DFT results

| Formula | Space group | System | Theory | Specific surface energy [J m-2] |
|---|---|---|---|---|
| GaCl2 | Pnna | (001) surface, 4.7 Å film | PET-OMat-S (machine-learned potential) | 0.01 |